DFT results

r²SCAN gives tetragonal MoTiZr2Si2 [P-4m2] a mean E_vac for a set of vacancies of 3.14 eV.

r²SCAN gives orthorhombic OsMoSi [Pnma] a mean E_vac for a set of vacancies of 1.85 eV.